Calculated properties

MACE-MPA-0 (machine-learned potential) predicts that monoclinic YScGa2N4 (C2/m, #12) (remark: doubtful: the cell is unstable against strain in DFT) has an arithmetic mean of the Voigt and Reuss shear moduli of 50.29 GPa, a Young's modulus (Voigt–Reuss–Hill average) of 133.4 GPa, a Voigt-Reuss-Hill Poisson ratio ν_VRH of 0.326, a longitudinal sound velocity vl (polycrystalline) of 5.856 km/s, a polycrystalline transverse sound velocity of 2.974 km/s and an elastic-constant Debye temperature TD of 433.2 K. PBEsol predicts that delafossite CoPdO2 (R-3m, #166) has an average volume per atom of 10.1 A^3/atom.